harmonic transition-state theory on optB88-vdW//rev-vdW-DF2 run on scission of surface-bound CH3NC(CH3)NCH2 into surface-bound CH3CNCH2 and CH3N on the Ni/Si termination of NiSi(111) (remark: the same calculation in rev-vdW-DF2 missed its lab check on barriers; the surface itself rearranges) finished: log10 kf(200 °C) in s⁻¹ = 1.0, log10 kf(300 °C) in s⁻¹ = 3.0, log10 kf(400 °C) in s⁻¹ = 4.5, log10 of the reverse reaction rate per site in s⁻¹ at unit coverages and 300 °C = 0.1, log10 of the reactive sticking probability at 300 °C = 0.0
HSE06 hybrid DFT run on SiO2 on the polar faces of 4H-SiC (model 2), added F atom (bonded to 1 Si at 1.59 Å; 0.7 Å into the amorphous SiO2 from the interface at the Si face (0001) of 4H-SiC) at a Si dangling bond (backed by three C) with added F (charge 0; 0.1 Å into the 4H-SiC from the interface at the Si face (0001) of 4H-SiC) in a stack (remark: one small model of the interface) finished: IAO partial charge on F in the ground state = -0.52 e
a collision-limit estimate on CCSD(T)//PBE0-D3(BJ) run on gas-phase reaction GeH2(AsH3) → GeH2 + AsH3 (remark: not checked against measurements) finished: log10 of the upper limit to the high-pressure-limit rate constant (s⁻¹) at 200 °C = 9.4, log10 of the upper limit to the high-pressure-limit rate constant (s⁻¹) at 300 °C = 10.6, log10 of the upper limit to the high-pressure-limit rate constant (s⁻¹) at 400 °C = 11.4
r²SCAN ΔSCF on r²SCAN+rVV10 geometries run on dried a-SiO2 slab with a free OH coverage of 1.4 nm⁻² and strained Si exposed at the surface, Br atom (in Br3Hf; bonded to Hf, and to Si of the surface) of reacted HfBr4 (split into Br3Hf (on O and Si) and Br (on Si)), surface coverage 0.69 nm⁻² (remark: its lab check passed, but had no case like this; one small patch, and a learned potential made the glass; the surface is metastable, as it has a lower form; other products may be lower) finished: Br 3d5/2 binding energy (referenced to the vacuum level of the adsorbate-free surface, calibrated to one measured line) = 75.87 eV